ScBe2 (space group P6/mmm) by r²SCAN → formation energy -0.05 eV per atom
SnSb2 (space group P-3m1) by r2SCAN+rVV10 → formation energy 0.04 eV per atom
Lu2O2S (space group P-3m1) by r2SCAN+rVV10 → formation energy -3.52 eV per atom
PdCa2Na7 (space group P4/nmm) by r²SCAN → formation energy -0.14 eV per atom
Co2BeO4 (space group Fd-3m) by r2SCAN+U+rVV10 → formation energy -1.73 eV per atom
Zn2SiAs3 (space group Imm2) by r²SCAN → formation energy -0.21 eV per atom
Lu2O2(O2) (space group C2/m) by r²SCAN → formation energy -3.20 eV per atom
Ti4LiN5 (space group I4/m) by GGA-PBEsol → formation energy -1.73 eV per atom
NbTaAl2Sr2O10 (space group P2/c) by r²SCAN → formation energy -3.27 eV per atom
Be2GeO4 (space group I-42d) by r²SCAN → formation energy -2.42 eV per atom
BaCeP2 (space group R-3m) by r²SCAN → formation energy -1.46 eV per atom
Ni2SrBa6O9 (space group I4mm) by r2SCAN+U → formation energy -2.47 eV per atom
TiMo2Sb3Te4 (space group Fmm2) by r2SCAN+rVV10 → formation energy -0.32 eV per atom
WSeS (space group P-3m1) by r2SCAN+D4 → formation energy -0.76 eV per atom
GaInZnGeN4 (space group I-4) by HSE → formation energy -0.19 eV per atom
spinel Sc2CdS4 by r2SCAN+rVV10 → formation energy -1.83 eV per atom
Li5Ni4GaTi2O12 (space group C2) by r²SCAN → formation energy -2.17 eV per atom
Sn2Ti5H8 (space group P4/mmm) by GGA-PBEsol → formation energy -0.52 eV per atom
Ca2Te2O7 (space group Fd-3m) by r²SCAN → formation energy -1.87 eV per atom
Ti2Bi2O7 (space group P41) by r2SCANh → formation energy -2.40 eV per atom
BiPo2Te2 (space group R-3m) by rev-vdW-DF2 → formation energy -0.07 eV per atom
TiCuGdLaO6 (space group P1) by r2SCAN+U → formation energy -3.10 eV per atom
YIr(BO3)2 (space group R-3) by r²SCAN → formation energy -2.45 eV per atom
Ca2NiN2 (space group I4/mmm) by r²SCAN → formation energy -0.85 eV per atom
Zn2TeS (space group Cm) by r2SCAN+rVV10 → formation energy -0.71 eV per atom
InSb2Se4I (space group C2/m) by r²SCAN → formation energy -0.42 eV per atom
Al3BeAs3S (space group Pmn21) by HSEsol → formation energy -0.68 eV per atom
Al3W4B4 (space group Immm) by r2SCAN+rVV10 → formation energy -0.32 eV per atom
Ru4BaB4 (space group P42/n) by r²SCAN → formation energy -0.29 eV per atom
V2SiO5 (space group P-1) by r2SCAN+U → formation energy -2.74 eV per atom
BiSn2Rh3 (space group P-62m) by r²SCAN → formation energy -0.31 eV per atom
CuRbTeS3 (space group P213) by r2SCAN+rVV10 → formation energy -0.51 eV per atom